Q: What does HSE06 give for a vacancy of N next to interstitial H in β-Si3N4 (space group P63/m) (on the N site with 3 Si neighbours at a mean 1.73 Å, net spin 1 μB at charge +1 and 0 μB at charge 0, in a metastable form at charge 0) (remark: one charge is never the lowest (negative U))?
A: The generalised configuration coordinate offset ΔQ between the +1 and 0 charge states is 2.63 amu^½ Å and the largest atomic displacement between the +1 and 0 charge states is 0.28 angstrom.

Q: What does r2SCAN give for a complex of a missing Ga atom and N at the O position (v_Ga–N_O) in beta-Ga₂O₃ (space group C2/m) (mean bond lengths 1.84 Å to the 4 O neighbours of the Ga site and 1.87 Å to the 3 Ga neighbours of the O site, net magnetization 2 μB at charge 0 and 1 μB at charge -1) (remark: one charge is never the lowest (negative U))?
A: The generalised configuration coordinate offset ΔQ between the 0 and -1 charge states is 4.17 amu^½ Å and the largest atomic displacement between the 0 and -1 charge states is 0.37 angstrom.

Task: estimate the r2SCAN result for a complex of F at the O position and C at the O position (F_O–C_O) in α-quartz SiO₂ (total magnetic moment 0 μB for q = +3 and 1 μB for q = +2) (remark: one charge is never the lowest (negative U); the pair isn't bound at some charges; an unsure charge correction).
Answer: generalised configuration coordinate offset ΔQ between the +3 and +2 charge states 1.96 amu^½ Å and largest atomic displacement between the +3 and +2 charge states 0.18 angstrom

Q: What does HSE06 give for interstitial H near the interface of Al2O3 on Al0.25Ga0.75N(0001) (4.6 Å into the amorphous Al2O3 from interface 2, the N face, (000-1), of Al0.25Ga0.75N against Al2O3, bonded to 1 O at charge +1, bonded to 1 Al at charge -1) (remark: one site in one model; its depth differs with its charge; this method missed its lab check; includes rebonding)?
A: The mass-weighted structural difference between the equilibrium geometries in charge states +1 and -1 is 5.3 amu^½ Å.

Q: What does HISS give for Sc on Al's site next to a vacancy of Al in wurtzite AlN (space group P63mc) (net spin 2 μB at charge -1 and 1 μB at charge -2)?
A: The generalised configuration coordinate offset ΔQ between the -1 and -2 charge states is 1.30 amu^½ Å and the largest atomic displacement between the -1 and -2 charge states is 0.14 angstrom.

Task: estimate the HSE06 result for O_i point defect near the interface of a-HfO₂ on a-InGaZnO₄ (a-InGaZnO₄, distance to interface 2: 5.9 Å, bonded neighbors at q = 0: 1 In, 1 O, 1 Zn, at q = -2: 1 Ga, 1 In, 1 Zn) (remark: one site in one model; a metastable level; the glass itself may hold the carrier; its depth differs with its charge; this method missed its lab check; includes rebonding).
Answer: mass-weighted structural difference between the equilibrium geometries in charge states 0 and -1 17.0 amu^½ Å

Task: estimate the HISS result for a complex of a Si self-interstitial and substitutional Bi (Siᵢ–Bi_Si) in Si-I (total magnetic moment 0 μB for q = +1 and 1 μB for q = 0, metastable configuration at q = +1) (remark: it has rearranged away from the named sites).
Answer: generalised configuration coordinate offset ΔQ between the +1 and 0 charge states 1.51 amu^½ Å and largest atomic displacement between the +1 and 0 charge states 0.09 angstrom

Task: estimate the HISS result for Ni at the Ga position (Ni_Ga) in zincblende GaP (space group F-43m) (total magnetic moment 3 μB for q = 0 and 2 μB for q = -1).
Answer: generalised configuration coordinate offset ΔQ between the 0 and -1 charge states 1.86 amu^½ Å and largest atomic displacement between the 0 and -1 charge states 0.14 angstrom

Q: What does r2SCAN give for S on O's site in rutile SnO2 (space group P42/mnm) (net spin 1 μB at charge +5 and 0 μB at charge +4) (remark: one charge is never the lowest (negative U); the same atoms are lower as another defect; it has rearranged away from the named sites; an unsure charge correction; one charge would lose its carrier to a band)?
A: The generalised configuration coordinate offset ΔQ between the +5 and +4 charge states is 6.97 amu^½ Å and the largest atomic displacement between the +5 and +4 charge states is 0.53 angstrom.

Q: What does HISS give for a complex of La at the Hf position and C at the O position (La_Hf–C_O) in monoclinic HfO₂ (space group P2₁/c) (O site type: 4 × Hf at mean 2.20 Å, spin polarization 1 μB at q = -2 and 0 μB at q = -3, metastable minimum used for q = -3) (remark: the pair isn't bound at some charges)?
A: The generalised configuration coordinate offset ΔQ between the -2 and -3 charge states is 2.83 amu^½ Å and the largest atomic displacement between the -2 and -3 charge states is 0.11 angstrom.

Task: estimate the r2SCAN result for interstitial W in zinc-blende GaAs (space group F-43m) (net spin 1 μB at charge +1 and 0 μB at charge 0).
Answer: generalised configuration coordinate offset ΔQ between the +1 and 0 charge states 2.98 amu^½ Å and largest atomic displacement between the +1 and 0 charge states 0.16 angstrom

Task: estimate the DD-r2SCAN result for Sb at the La position (Sb_La) in A-La₂O₃ (total magnetic moment 0 μB for q = +2 and 1 μB for q = +1, metastable configuration at q = +2) (remark: one charge is never the lowest (negative U)).
Answer: generalised configuration coordinate offset ΔQ between the +2 and +1 charge states 4.28 amu^½ Å and largest atomic displacement between the +2 and +1 charge states 0.37 angstrom

Q: What does HISS give for Be on Zr's site in monoclinic ZrO2 (space group P21/c) (net spin 0 μB at charge 0 and 1 μB at charge -1, in a metastable form at charge -1) (remark: it has rearranged away from the named sites; the same atoms are lower as another defect; one charge is never the lowest (negative U))?
A: The generalised configuration coordinate offset ΔQ between the 0 and -1 charge states is 6.25 amu^½ Å and the largest atomic displacement between the 0 and -1 charge states is 0.89 angstrom.

Task: estimate the DD-r2SCAN result for Ir on Si's site in 3C-SiC (space group F-43m) (net spin 0 μB at charge +1 and 1 μB at charge 0).
Answer: generalised configuration coordinate offset ΔQ between the +1 and 0 charge states 0.70 amu^½ Å and largest atomic displacement between the +1 and 0 charge states 0.06 angstrom

Task: estimate the DD-r2SCAN result for a complex of a missing In atom and Mg at the In position (v_In–Mg_In) in bixbyite In₂O₃ (6-fold O-coordinated In site (mean distance 2.18 Å) and 6-fold O-coordinated In site (mean distance 2.19 Å), total magnetic moment 0 μB for q = -2 and 1 μB for q = -3, metastable configuration for q = -2) (remark: one charge is never the lowest (negative U); the pair isn't bound at some charges).
Answer: generalised configuration coordinate offset ΔQ between the -2 and -3 charge states 7.44 amu^½ Å and largest atomic displacement between the -2 and -3 charge states 1.35 angstrom

Task: estimate the HISS result for a complex of a missing O atom and C at the O position (v_O–C_O) in alpha-Al₂O₃ (space group R-3c) (total magnetic moment 0 μB for q = 0 and 1 μB for q = -1).
Answer: generalised configuration coordinate offset ΔQ between the 0 and -1 charge states 2.05 amu^½ Å and largest atomic displacement between the 0 and -1 charge states 0.21 angstrom

Task: estimate the HSE06 result for substitutional Pt (Pt_C) in cubic diamond (C) (total magnetic moment 2 μB for q = 0 and 3 μB for q = -1, metastable configuration at q = 0).
Answer: generalised configuration coordinate offset ΔQ between the 0 and -1 charge states 1.15 amu^½ Å and largest atomic displacement between the 0 and -1 charge states 0.10 angstrom

Q: What does DD-r2SCAN give for Ti at the B position (Ti_B) in c-BAs (total magnetic moment 0 μB for q = +1 and 1 μB for q = 0, metastable configuration at q = 0) (remark: it has rearranged away from the named sites)?
A: The generalised configuration coordinate offset ΔQ between the +1 and 0 charge states is 2.34 amu^½ Å and the largest atomic displacement between the +1 and 0 charge states is 0.30 angstrom.

Q: What does HSE06 give for oxygen vacancy (V_O) in the vicinity of the HfO₂/GaAs(110) interface (interface 1 (upper GaAs(110) against HfO₂) + 4.2 Å into a-HfO₂, site with 4 bonded Hf) (remark: one site in one model; one charge is only metastable; the defect moves or rebonds away from this site; not converged with the cell's size; a lower structure may be missing; this method missed its lab check; includes rebonding)?
A: The mass-weighted structural difference between the equilibrium geometries in charge states +2 and +1 is 27.5 amu^½ Å.

Task: estimate the HISS result for Os at the Ti position (Os_Ti) in rutile TiO₂ (space group P4₂/mnm) (total magnetic moment 3 μB for q = +1 and 2 μB for q = 0) (remark: depends on the cell's size).
Answer: generalised configuration coordinate offset ΔQ between the +1 and 0 charge states 1.32 amu^½ Å and largest atomic displacement between the +1 and 0 charge states 0.08 angstrom

Q: What does HISS give for antisite B on the N sublattice (B_N) in BN (space group F-43m) (total magnetic moment 0 μB for q = +2 and 1 μB for q = +1) (remark: the spin is unsure)?
A: The generalised configuration coordinate offset ΔQ between the +2 and +1 charge states is 1.01 amu^½ Å and the largest atomic displacement between the +2 and +1 charge states is 0.23 angstrom.

Task: estimate the DD-r2SCAN result for Ge on Y's site in cubic Y2O3 (space group Ia-3) (on the Y site with 6 O neighbours at a mean 2.28 Å, net spin 1 μB at charge 0 and 0 μB at charge -1) (remark: one charge is never the lowest (negative U)).
Answer: generalised configuration coordinate offset ΔQ between the 0 and -1 charge states 5.89 amu^½ Å and largest atomic displacement between the 0 and -1 charge states 0.69 angstrom

Task: estimate the HSE06 result for the oxygen vacancy (V_O) close to the interface of indium-terminated InAs(001) with Al₂O₃ (4.5 Å into the amorphous Al2O3 from interface 2, the lower cation-terminated (001) face of InAs against Al2O3, at a site bonded to 3 Al) (remark: one site in one model; one charge is only metastable; includes a wider rearrangement of the stack; a nearby site is lower; a lower state of another sort isn't counted; a lower structure may be missing; this method missed its lab check; includes rebonding).
Answer: mass-weighted structural difference between the equilibrium geometries in charge states +2 and 0 21.3 amu^½ Å

Q: What does HSE06 give for a complex of a Ga self-interstitial and P at the N position (Gaᵢ–P_N) in α-GaN (total magnetic moment 0 μB for q = +3 and 1 μB for q = +2, metastable configuration at q = +2) (remark: one charge is never the lowest (negative U))?
A: The generalised configuration coordinate offset ΔQ between the +3 and +2 charge states is 1.93 amu^½ Å and the largest atomic displacement between the +3 and +2 charge states is 0.17 angstrom.